* tetragonal SnSiC₂ [P4̄m2, No. 115], ε_biax = -1% in the (100) plane: PBEsol E_strain 3.455 meV atom⁻¹, mean in-plane stress σ∥ (positive = tensile) -4.246 GPa
* CuAu-ordered Ga₂PAs, under biaxial strain of +2% in the (100) plane, other dimensions fixed: PET-OMAD-S (machine-learned potential) E_strain 8.830 meV atom⁻¹, mean in-plane stress σ∥ (positive = tensile) 3.173 GPa
* orthorhombic In₃GaSb₄ [Amm2, No. 38], uniaxial strain ε = +3.6% along [010]: SevenNet-l3i5 (machine-learned potential) E_strain 4.921 meV atom⁻¹, uniaxial normal stress (compression negative) 1.254 GPa
* LaScTa2O8 [Cm], +0.75% biaxial strain in the (001) plane: PBEsol E_strain 1.108 meV atom⁻¹, mean in-plane stress σ∥ (positive = tensile) 1.768 GPa